First-principles data

Compound  Space group  Case  Theory  Remark  Cell spin magnetic moment [Bohr magnetons]  Maximum local spin moment [Bohr magnetons]
AgIn5Te8  P-42m  As substituting for Te (next to 3 In), 1 in 16  SCAN+rVV10  doubtful: the moment doesn't fit the electron count, so bands are partly filled on this k-mesh  0.689  0.092
CrMoF6  R-3  neutral Mo antisite on the Cr site, 32-atom cell  r2SCAN+rVV10  -  24  2.626
Fe2Co3Ge  P-3m1  neutral Co-site vacancy (next to 5 Fe and 3 Ge), 36-atom cell  r2SCAN  -  62.99  3.175
wolframite-type MgWO4  P2/c  Br substituting for O (next to 1 W), 1 in 16  LDA  -  1  0.671
NaGeBiTe3  P3m1  neutral Bi-site vacancy, 24-atom cell  PBEsol  doubtful: the moment doesn't fit the electron count, so bands are partly filled on this k-mesh  0.552  0.104
Be2SeTe  P-4m2  Sb substituting for Se, 1 in 16  r2SCAN  -  1  0.202
HPbSeBr  C2/m  neutral H interstitial, 24-atom cell  r2SCAN  -  1  0.332
Sr2CaMoO6  P21/c  K substituting for Sr, 1 in 8  r2SCAN  -  1  0.586
PbFCl-type BaFI  -  S substituting for I, 25% S  optB88-vdW  -  1  0.819
ordered In0.5Ga0.5P0.375As0.625  P3m1  S substituting for P (next to 3 Ga and 1 In), 1 in 9  r2SCAN  doubtful  0.250  0.018
Zn3MoN4  Pmn21  S substituting for N (site 2 of 3), 1 in 16  r2SCAN  -  1  0.444
fluorite AmO2  -  P substituting for O, 1 in 16  r2SCAN  -  39  4.951